Simulation summary

| Formula | Symmetry | Case | Functional | Remark | Result |
|---|---|---|---|---|---|
| GaCl$_{3}$ on am-SiO$_{2}$ with a surface OH concentration of 4.1×10¹⁴ cm⁻² | - | molecularly adsorbed at 0.69 per nm² | r2SCAN+rVV10 | one small patch, and a learned potential made the glass; the surface is metastable, as it has a lower form | q$_{ads}$ (Bader, net) -0.07 e; vacuum energy level shift on adsorption 0.68 eV |
| cubic RuSi (ruthenium monosilicide) | Pm$\bar{3}$m | freestanding 0.62-nm-thick (110)-oriented thin film, thickness 3 ML, temperature 300 K, current direction [1$\bar{1}$0] | PBEsol on rescaled r2SCAN geometries | not checked against measurements | G$_{ball}$/W 6.80 G₀/nm; specific ballistic conductance G$_{b}$/A 0.853 ×10¹⁵ S/m²; specific ballistic conductance (G/A) divided by its bulk value 1.89; conductivity normalised by its bulk value at the same constant τ 1.12 |
| oxygen vacancy (V_O) close to the interface between amorphous Al$_{2}$O$_{3}$ and amorphous SiO$_{2}$ | - | distance to interface 2 = 3.0 Å, in a-SiO$_{2}$, Si coordination number 2, E$_{F}$ − E$_{VBM}$(a-Al$_{2}$O$_{3}$) = 0, μ from the O$_{2}$ molecule | HISS | one site in one model; not converged with the cell's size; not checked against measurements | E$_{form}$(q = +2) 0.01 eV |
| the gas-phase dissociation ZnCl(OH) → Zn(OH) + Cl | - | - | ωB97M-V//ωB97X-D3(BJ) | not checked against measurements | 0 K bond dissociation energy 4.50 eV |